Computed values

At the r2SCAN+rVV10 level, bismuth-site lutetium (site 2 of 2) in TaBiO$_{4}$ (space group P$\bar{1}$) (1 in 4) shows a substitution energy E$_{sub}$ of -6.3 eV.
According to r2SCAN+rVV10, iridium-site iron in IrP$_{2}$ (space group P2$_{1}$/c) (1 in 12) has a substitution energy E$_{sub}$ of 1.9 eV.
According to PBEsol+D3(BJ), nitrogen-site germanium (5-fold site) in Li$_{2}$CsH$_{6}$N$_{3}$ (space group Cmcm) (1 in 12) (remark: doubtful: it includes the strain energy of another functional's geometry) has a substitution energy E$_{sub}$ of 2.7 eV.
At the SevenNet-0+D3(BJ) (machine-learned potential) level, oxygen-site nitrogen (4-fold site) in Ti$_{2}$LaKO$_{6}$ (space group C2/m) (1 in 18) shows a substitution energy E$_{sub}$ of 4.7 eV.
At the DFT (r2SCAN) level, titanium-site potassium in gamma AlTi (1 in 16) shows a substitution energy E$_{sub}$ of 4.6 eV.
At the PET-OMat-S+D3(BJ) (machine-learned potential) level, indium-site copper in In$_{2}$S$_{3}$ (space group R$\bar{3}$c) (1 in 12) shows a substitution energy E$_{sub}$ of 2.5 eV.
According to DFT (PBEsol), antimony-site germanium in BiSc$_{4}$Sb$_{2}$ (space group I$\bar{4}$2d) (1 in 8) has a substitution energy E$_{sub}$ of 0.3 eV.
According to DFT (LDA), Os substituting for Fe in TiNbFe4 (space group F-43m) (1 in 16) (remark: doubtful: it includes the strain energy of another functional's geometry) has a substitution energy E$_{sub}$ of 0.1 eV.
According to optB88-vdW, hafnium-site zirconium in Al$_{5}$NiHf (space group P4/mmm) (1 in 4) (remark: doubtful: it includes the strain energy of another functional's geometry) has a substitution energy E$_{sub}$ of -0.4 eV.
At the OFR2 level, P substituting for C (site 1 of 2) in ZrTi5C6 (space group C2/m) (1 in 18) (remark: doubtful: it includes the strain energy of another functional's geometry) shows a substitution energy E$_{sub}$ of 0.8 eV.
According to r2SCAN+rVV10, Al substituting for Sc (site 1 of 2) in YSc2N3 (space group Pmmn) (1 in 8) has a substitution energy E$_{sub}$ of 2.7 eV.
At the DFT (r2SCAN) level, arsenic-site gold in Cu$_{3}$AsS$_{4}$ (space group I$\bar{4}$2m) (1 in 4) shows a substitution energy E$_{sub}$ of 1.1 eV.
At the HSE06+D3(BJ) level, sulfur-site bromine (site 1 of 4) in Nb$_{2}$ZrHfS$_{8}$ (space group C2/m) (1 in 16) (remark: doubtful: it includes the strain energy of another functional's geometry) shows a substitution energy E$_{sub}$ of -0.8 eV.
According to DFT (LDA), germanium-site antimony (site 4 of 4) in Fe$_{2}$Y$_{3}$Ge$_{7}$ (space group P2/m) (1 in 14) (remark: doubtful: it includes the strain energy of another functional's geometry) has a substitution energy E$_{sub}$ of 0.6 eV.
According to rev-vdW-DF2, Sn substituting for Bi in Ba2Bi (space group I4/mmm) (1 in 10) (remark: doubtful: it includes the strain energy of another functional's geometry) has a substitution energy E$_{sub}$ of 0.6 eV.
At the DFT (LDA) level, Cl substituting for S (site 2 of 2) in SeS (space group P212121) (1 in 16) (remark: doubtful: it includes the strain energy of another functional's geometry) shows a substitution energy E$_{sub}$ of 0.3 eV.
At the DFT (PBEsol) level, oxygen-site germanium (4-fold site) in In$_{2}$Si$_{2}$O$_{7}$ (space group Fd$\bar{3}$m) (1 in 28) shows a substitution energy E$_{sub}$ of 8.2 eV.
At the r2SCAN+rVV10 level, Mg substituting for Mn in Ti2MnPd9 (space group P4/mmm) (1 in 4) shows a substitution energy E$_{sub}$ of -0.4 eV.
According to MS0, cadmium-site bismuth in CdBa$_{2}$Se$_{3}$ (space group Pnma) (1 in 8) (remark: doubtful: it includes the strain energy of another functional's geometry) has a substitution energy E$_{sub}$ of 2.3 eV.
At the PET-OMat-S (machine-learned potential) level, potassium-site rubidium in KH$_{3}$O$_{2}$ (space group P2$_{1}$/c) (1 in 8) shows a substitution energy E$_{sub}$ of 0.1 eV.
At the DFT (LDA) level, Te substituting for Cl (2-fold site) in NbCl3I (space group C2/m) (1 in 18) (remark: doubtful: it includes the strain energy of another functional's geometry) shows a substitution energy E$_{sub}$ of 2.5 eV.
At the rev-vdW-DF2 level, aluminum-site gallium in Al$_{2}$Nb$_{3}$C (space group P4$_{1}$32) (1 in 8) shows a substitution energy E$_{sub}$ of 0.1 eV.
At the DFT (PBEsol) level, bismuth-site lead (8-fold site) in Bi$_{5}$La$_{3}$Mg (space group P6$_{3}$/mcm) (1 in 20) shows a substitution energy E$_{sub}$ of 0.5 eV.
According to r2SCAN+SOC, potassium-site strontium in SnKF$_{3}$ (space group P2$_{1}$/m) (1 in 6) has a substitution energy E$_{sub}$ of -1.0 eV.
According to TM, indium-site germanium in In$_{2}$RuY$_{6}$ (space group P31m) (1 in 6) (remark: doubtful: it includes the strain energy of another functional's geometry) has a substitution energy E$_{sub}$ of -1.1 eV.
At the optB86b-vdW level, gallium-site germanium in chalcopyrite GaCuS$_{2}$ (1 in 8) (remark: doubtful: it includes the strain energy of another functional's geometry) shows a substitution energy E$_{sub}$ of 1.8 eV.
According to mBEEF, magnesium-site manganese in Au$_{2}$YMg (space group P6$_{3}$/mmc) (1 in 8) (remark: doubtful: it includes the strain energy of another functional's geometry) has a substitution energy E$_{sub}$ of 0.7 eV.
At the BEEF-vdW level, chromium-site zinc in CrNaRb$_{2}$Cl$_{6}$ (space group Fm$\bar{3}$m) (1 in 4) (remark: doubtful: it includes the strain energy of another functional's geometry) shows a substitution energy E$_{sub}$ of 1.9 eV.
According to SevenNet-l3i5 (machine-learned potential), S substituting for Sb (site 3 of 3) in In6AsSb5 (space group P-1) (1 in 10) has a substitution energy E$_{sub}$ of -0.9 eV.
According to hybrid DFT (HSE06), Ag substituting for Cu in Cu2HgGeSSe3 (space group Cm) (1 in 8) (remark: doubtful: it includes the strain energy of another functional's geometry) has a substitution energy E$_{sub}$ of 0.4 eV.
At the DFT (r2SCAN) level, Nb substituting for Ti in Ti2W (space group P-3m1) (1 in 36) shows a substitution energy E$_{sub}$ of -0.1 eV.
At the hybrid DFT (HSE06) level, Cd substituting for Au in antiperovskite Rb3AuO (space group Pm-3m) (1 in 7) (remark: doubtful: it includes the strain energy of another functional's geometry) shows a substitution energy E$_{sub}$ of 1.4 eV.